Simulation summary

When ThRh in Cmcm is calculated with DFT (r2SCAN), the magnetization M is 0.00 Bohr magnetons per atom.

When MoKO3 in #221 is calculated with DFT (PBE), the magnetization M is 0.00 Bohr magnetons per atom.